First-principles data

substitutional Co (Ni site) at the (011) twin boundary of NiSi in the MnP structure, 1.51 at/nm² of solute by RPBE (remark: not checked against measurements; the solute's site lies off the boundary plane) => segregation energy relative to the equivalent site in bulk NiSi (negative if bound), most stable site -0.02 eV